DFT results

formula  symmetry  theory  remark  result
P63mc ZnO(11-20) on Pna21 CdP2(100)  -  r²SCAN+rVV10 with HSE06 band edges  -  valence-band offset (ZnO minus CdP₂) -1.77 eV; conduction-band offset (ZnO minus CdP₂) -1.36 eV
WNiP  P-62m  DFT (r2SCAN)  -  volume 12.2 Å3/atom
Fm-3m SrO(100) on Fd-3m La2Sn2O7(100)  -  r²SCAN+rVV10  -  shortest interatomic distance across the interface 2.01 Å
Fd-3m TiW (100) [bcc (100)]/Pnma Co₂Si (100) stack  -  r²SCAN+rVV10  -  work of separation 5.84 J/m^2; shortest interatomic distance across the interface 2.23 Å; contact potential difference (CPD) -0.259 eV
Re(0001) on N-ended TaN(0001) (tungsten carbide structure)  -  r²SCAN+rVV10  -  work of separation 4.50 J/m^2; work of adhesion (lesser of the work of separation and twice the metal surface energy) 4.50 J/m^2; contact angle θ 66.1 deg; interfacial distance 1.54 Å
Sc3ZrO  P4/mmm  DFT (r2SCAN)  -  D_calc 4.26 g/cm³; decomposition energy (negative if stable) 110 meV atom⁻¹; crystal binding energy relative to isolated atoms 5.30 eV/atom; density of states at the Fermi level 1.02 per eV per atom
W₂C  Pbcn  DFT (r2SCAN)  -  net magnetic moment μ 0.00 μB per atom
double perovskite Ca₂MgTeO₆  -  DFT (PBEsol)  -  E_form -2.40 eV/atom
P6₃/mmc Zr (0001)/F-43m ZnS (110) stack  -  r²SCAN+rVV10  this method failed a lab check: work of separation  work of separation 2.33 J/m^2
P4₂/mnm Ti₂N (110)/Pm-3m CoGa (111) stack  -  r²SCAN+rVV10  -  work of separation 5.29 J/m^2; shortest interatomic distance across the interface 2.22 Å; contact potential difference (CPD) -1.11 eV
Im-3m Na (111) contact to P6₃/mmc K₃Sb (0001)  -  r²SCAN+rVV10 with HSE06 band edges  this method failed a lab check: a barrier's change between two metals on one substrate  n-type Schottky barrier -0.0719 eV; p-type Schottky barrier 0.940 eV
CoLa on amorphous HfO2  -  DFT (r2SCAN)  a learned potential made the glass; this method failed a lab check: effective work function on HfO₂  effective work function 3.31 eV